When cleavage of hydrogen from surface-bound SiH2, with SiH and H both staying adsorbed, on Mo3Si(110) terminated by silicon is calculated with rev-vdW-DF2 (remark: not checked against measurements), the reaction energy with each species adsorbed separately is 0.23 eV.
When SiI3OC(CH3)(CHC(CH3)(O))* → acac* + SiI3* on the Si-terminated IrSi(011) surface (b < a < c) (acac: acetylacetonate) is calculated with optB88-vdW//rev-vdW-DF2 (remark: not checked against measurements; a lower, chelated state may have been missed), the reaction energy with each species adsorbed separately is -0.71 eV.
We ran r2SCAN+rVV10 on the reaction Hf(NEtMe)4 → Hf(NEtMe)3* + NEtMe* (Hf(NEtMe)4 = tetrakis(ethylmethylamido)hafnium) on clean, unfunctionalized surface of amorphous HfO2 (1.19 nm² cell) (remark: not checked against measurements; one patch of a glass that a learned potential made) and found that its energy of the adsorbed products relative to the separated reactants, with surface annealing is -4.46 eV.
When splitting of Mo(C6H6)(CO)* into Mo(CO)* and C6H6* on the (110) face of molybdenum with preadsorbed oxygen at 8.0 × 10¹⁴ cm⁻² (1.12 nm² cell) is calculated with RPBE//rev-vdW-DF2 (remark: this method puts whole depositions too far uphill; the layer rearranges into a higher form than its reference, and a lower one may exist), the reaction energy with each species adsorbed separately is 1.20 eV.
When the transfer of one fluorine atom from adsorbed MoNF to the Mo/N-terminated β-Mo2N(001) surface to leave adsorbed MoN is calculated with rev-vdW-DF2 (remark: this method puts whole depositions too far uphill), the reaction energy with each species adsorbed separately is 0.73 eV.
We ran r2SCAN+rVV10//rev-vdW-DF2 on the reaction CHCHCCHO* → CHCHCCO* + H* on Ru(10-15) (remark: not checked against measurements) and found that its reaction energy with each species adsorbed separately is -0.12 eV.
We ran r2SCAN+rVV10//rev-vdW-DF2 on SiClCH3* ⟶ SiCH3* + Cl* at the Si-terminated (011) facet of PtSi (lattice constants b < a < c) (remark: not checked against measurements) and found that its reaction energy with each species adsorbed separately is -0.57 eV.
When the reaction [C3H4F3S]* + MoO2Cl2 → Cl* + [C3H4F3S]MoO2Cl at a full inhibitor layer of CF3C2H4SH (bound by CF3C2H4SH + NH2* → C3H4SF3* + NH3; 3.4 per nm²) on amorphous Si3N4 film surface with NH2 and NH site densities of 4.3 and 4.3 nm⁻², respectively (1.16 nm² cell) is calculated with ωB97M-V//r2SCAN+rVV10 (remark: not checked against measurements; its edge-sharing tetrahedra may be unusually reactive; one patch of a glass that a learned potential made; the slab has a lower form), the reaction energy from the separated reactants to the adsorbed products is -0.66 eV and the reaction energy including product desorption, relative to the separated reactants is 0.39 eV.
We ran optB88-vdW//r2SCAN+rVV10 on the reaction Hf(MeCp)2Me(OMe) → Hf(MeCp)2(OMe)* + Me* (Hf(MeCp)2Me(OMe) = methoxo(methyl)bis(methylcyclopentadienyl)hafnium) at a full inhibitor layer of trimethoxy(propyl)silane (bound by Si(nPr)(OMe)3 → SiC5H13O2* + CH2O* + ½ H2; 2.0 per nm²), less one molecule per cell, on W(110) (clean surface) (1.48 nm² cell) (remark: not checked against measurements; other bonds change too; the reference layer relaxed to a lower form) and found that its reaction energy from the separated reactants to the adsorbed products is -1.27 eV.
We ran optB88-vdW//r2SCAN+rVV10 on the reaction H2 → H* + H* (on the surface's metal atoms) on Cu(100), with half a layer of Cl in fourfold hollows (c(2×2)) (1.01 nm² cell) (remark: not checked against measurements) and found that its energy of the adsorbed products relative to the separated reactants, with surface annealing is 0.46 eV.
When the reaction OH* + BuSH → SBu* + H2O (BuSH = butanethiol) on amorphous SiO2 with 4.1 OH per nm² (1.45 nm² cell) is calculated with ωB97M-V//r2SCAN+rVV10 with a CCSD(T) cluster correction (remark: not checked against measurements; one patch of a glass that a learned potential made; the slab has a lower form), the reaction energy from the separated reactants to the adsorbed products is 0.15 eV, the reaction energy including product desorption, relative to the separated reactants is 0.30 eV and the gaseous product desorption energy is 0.15 eV.
We ran r2SCAN+rVV10//rev-vdW-DF2 on the loss of one N atom from adsorbed CH2N to the Ir(111) surface, leaving CH2* and N* (remark: not checked against measurements) and found that its reaction energy with each species adsorbed separately is 0.11 eV.
When cleavage of iodine from surface-bound AlClI3, with AlClI2 and I both staying adsorbed, on Al3Ti(110) terminated by aluminum is calculated with RPBE//rev-vdW-DF2 (remark: this method puts whole depositions too far uphill; a bond is so stretched that an adsorbate may be little more than its pieces), the reaction energy with each species adsorbed separately is -0.94 eV.
We ran r2SCAN on r2SCAN+rVV10 geometries on the reaction In-O + H2O → In-OH + H-O of one molecule with one In-O bond in amorphous In2O3 (mean over 3 typical bonds) (remark: the same calculation in r2SCAN+rVV10 missed its lab check on reaction energies; a learned potential made the glass; the search is unsure in glasses with a metal; many such bonds gave no path; at some sites the attacked bond doesn't fully break; at some sites it includes a lasting rearrangement of the glass) and found that its reaction energy ΔE referenced to the isolated molecule and the bare glass, negative if favorable is 0.83 eV.
We ran RPBE//rev-vdW-DF2 on the reaction Rh(EtCp)(chd)* + O* → Rh(cyclo[CH2CHCHCHCHCH])(EtCp)* + OH* on Rh(211) (chd: 1,3-cyclohexadiene) (remark: this method puts whole depositions too far uphill; a bond is so stretched that an adsorbate may be little more than its pieces) and found that its reaction energy with each species adsorbed separately is -1.89 eV.
When the reaction Ta(CH3)2(NH3)Cl2* → Ta(CH3)2(NH2)Cl2* + H* on N-terminated ε-TaN(10-11) is calculated with RPBE//rev-vdW-DF2 (remark: this method puts whole depositions too far uphill), the reaction energy with each species adsorbed separately is -0.95 eV.